Crystal	Symmetry	Case	Method	Vacuum work function [eV]
YZr4Ru5	P4/mmm	(111) surface	r2SCAN	3.82
TaV3C	Pnma	(102) surface	PBEsol	4.14
BaCu3Si2	Cmcm	(110) surface	r2SCAN	2.83
Ni2Pd	I4/mmm	(102) surface	r2SCAN	4.61
YTi4N5	R-3m	(10-17) surface	r2SCAN	2.28
LaPd2GaSi	P4/nmm	(112) surface	r2SCAN	3.80
antiperovskite Sc3AlC	Pm-3m	(210) surface	r²SCAN+rVV10	3.32
Hf4Al3	P6/mmm	(11-21) surface	r2SCAN	3.97